## Ir$_{2}$Rh$_{3}$Ag (P3m1, trigonal), on the lattice of Ir2Co3Ag
DFT-PBEsol results
average distance from each atom to its closest neighbor: 2.587 angstrom
average nearest-neighbor distance at the 12-coordinate Rh site: 2.623 angstrom

## CuSe (I4/m, tetragonal), on the lattice of AuSe
DFT (r2SCAN) results
average distance from each atom to its closest neighbor: 2.376 angstrom
average nearest-neighbor distance at the 4-coordinate Cu site: 2.547 angstrom

## V$_{3}$WTi$_{2}$C$_{6}$ (C2/m, monoclinic), on the lattice of Nb3WTi2C6
DFT (r2SCAN) results
average distance from each atom to its closest neighbor: 2.177 angstrom
average nearest-neighbor distance at the 6-coordinate V site: 2.188 angstrom

## Al$_{2}$O$_{3}$ (Pnma, orthorhombic)
hybrid DFT (HSE06) results
average distance from each atom to its closest neighbor: 1.781 angstrom
cell parameter a: 5.360 angstrom
lattice parameter b: 2.797 angstrom
mean distance between the Al site and its first-shell neighbors: 2.230 angstrom